Bi2Se2S in Immm by HSE06 + SOC → undoped Seebeck coefficient α at 300 K (scattering rate ∝ DOS) -113 μV/K, undoped Seebeck coefficient α at 600 K (scattering rate ∝ DOS) -104 μV/K, undoped Seebeck coefficient α at 900 K (scattering rate ∝ DOS) -87 μV/K
Cs2HgPdCl6 in No. 139 by r²SCAN + SOC (remark: The undoped crystal's own electrons and holes change the coefficient by 10 μV/K or more up to 10¹⁸ per cm³ at 900 K, and the second set's often at heavier doping and lower temperature too. Those values hang on the gap, and on giving electrons and holes the same relaxation time. r2SCAN usually makes a gap too narrow. HSE06 gives these bands a gap of 2.15 eV) → undoped Seebeck coefficient α at 600 K (scattering rate ∝ DOS) -64 μV/K, undoped Seebeck coefficient α at 900 K (scattering rate ∝ DOS) 8 μV/K
cubic NiP2 in No. 205 by HSE06 + SOC → undoped Seebeck coefficient α at 300 K (scattering rate ∝ DOS) 99 μV/K, undoped Seebeck coefficient α at 600 K (scattering rate ∝ DOS) 86 μV/K, undoped Seebeck coefficient α at 900 K (scattering rate ∝ DOS) 68 μV/K
C2H6Ag2N12 in No. 15 by HSE06 + SOC (remark: The electrons are so heavy that they may hop rather than move in bands, which the calculation assumes) → undoped Seebeck coefficient α at 900 K (scattering rate ∝ DOS) 922 μV/K